compound & system & functional & remark & EA [eV] \\
\hline
ordered BiSbTe$_{1.5}$Se$_{1.5}$ & freestanding sheet, under an in-plane biaxial strain of +1.6% & PBEsol & - & 5.12 \\
ordered W$_{0.5}$Mo$_{0.5}$O$_{3}$ & freestanding sheet, under an in-plane biaxial strain of +1% & r2SCAN & doubtful & 8.76 \\
InS & freestanding sheet, uniaxially strained in-plane by +0.75%, normal to a shortest lattice vector & r2SCAN & - & 4.56 \\
HfSn3Se6S2 & sheet & r2SCAN & - & 5.84 \\
Hf$_{2}$ZrS$_{6}$ & freestanding sheet & PBEsol & - & 5.28 \\
Bi$_{3}$InSe$_{3}$Te$_{3}$ & freestanding sheet & HSE06 & - & 4.72 \\
GaSe & freestanding sheet, under an in-plane biaxial strain of +1.6% & PBE0@PBE & - & 3.36 \\
MoS$_{2}$ & freestanding sheet & PBE & - & 4.25 \\
PtSn$_{2}$S$_{6}$ & freestanding sheet & WC & - & 4.91 \\
In2TeSe & sheet & PBEsol & doubtful & 4.15 \\
GeSb$_{2}$Te$_{4}$ & freestanding sheet & PBE & doubtful & 4.26 \\
PbO & freestanding sheet & r2SCAN & - & 1.82 \\